DFT results

Calculations on ordoñezite (zinc antimonate) with DFT (r2SCAN) yield a weighted surface energy of the Wulff shape of 1.391 J/m^2, a surface area fraction of the dominant form on the equilibrium crystal shape of 33 %, a flatness of the equilibrium crystal shape of 1, a degree of elongation of the equilibrium particle shape of 1.26, a sphericity (Wulff construction) of 0.94 and an E$_f$ of a 5 nm nanoparticle of -1.478 eV atom⁻¹.
With hybrid DFT (HSE06), we obtain for SrMgO2 [Pnma] a magnetic moment per atom of 0.00 Bohr magnetons per atom.
Calculations on InZr$_4$N$_3$ [P6$_3$/mmc] with DFT (PBEsol) yield a B$_0$ of 187 GPa.
With r²SCAN+rVV10, we obtain for BaCdSb$_2$(310) surface [Pnma] a specific surface energy of 0.63 J/m^2.
With DFT (PBEsol), we obtain for YRh$_2$Ge$_2$ [I4/mmm] a B$_0$ of 149 GPa.
With DFT (r2SCAN), we obtain for the (110) surface of Sc4N [C2/c] a specific surface energy of 1.35 J/m^2.
With DFT (r2SCAN), we obtain for a neutral O-site vacancy (V$_\text{O}$) in Sr$_2$Ti$_6$O$_{13}$ [C2/m] a vacancy-induced Δμ$_{tot}$ of 0.02 μB.
Calculations on interstitial N (N$_\text{i}$) in TmPdGa$_2$ [Cmcm] with DFT (r2SCAN) (remark: 4f moments left out) yield a single-atom nitrogen binding energy in the host of 0.00 eV, an effective volume of one added nitrogen atom of 12.1 Å^3 and a ΔM$_{tot}$ of the cell on adding one N atom of 0.00 μB.
Calculations on Na$_2$PdSe$_2$ [Cmc2$_1$] with hybrid DFT (HSE06) yield a theoretical E$_g$ of 1.55 eV.
Calculations on Bi$_{16}$Ge$_{16}$TcTe$_{47}$ [P1] with r²SCAN+rVV10 yield a mean atomic volume of 33.6 Å^3/atom.
Calculations on Sr$_2$ZnReO$_6$ [I4/m] with DFT (r2SCAN) yield a theoretical E$_g$ of 0.00 eV.
With DFT (r2SCAN), we obtain for Cs2S2O6 [P63mc] a flatness of the equilibrium crystal shape of 1 and a weighted surface energy of the Wulff shape of 0.18 J/m^2.
With GW (G₀W₀@r²SCAN), we obtain for spinel Y$_2$CdSe$_4$ [Fd-3m] (start: r²SCAN) a theoretical E$_g$ of 2.03 eV.
Calculations on Ca$_3$MgTe$_4$ [Cmmm] with r²SCAN+rVV10 yield a ΔE$_f$ of -1.67 eV atom⁻¹.
With DFT (r2SCAN), we obtain for LaRh$_5$P$_2$(121) surface [Immm] an E$_{vac}$ − E$_F$ of 4.27 eV.
With DFT (r2SCAN), we obtain for MnFe$_{14}$Al(201) surface [Cmmm] a specific surface energy of 2.42 J/m^2.